Calculated properties

- O$_4$SiTi (Cmmm): PBEsol+U calculated band gap E$_g$ 1.4 eV